Computed values

NiAs-type TiAs, (11-20) surface, d_slab = 5.4 Å by DFT-PBE (remark: doubtful: it includes the strain energy of another functional's geometry) => surface formation energy 1.48 J m⁻²
face-centered cubic Pd, (111) surface, d_slab = 18.2 Å by revPBE (remark: doubtful: it includes the strain energy of another functional's geometry) => surface formation energy 1.13 J m⁻² [experiment: Pd (fcc, Fm-3m): mean surface energy 2.1 J/m²]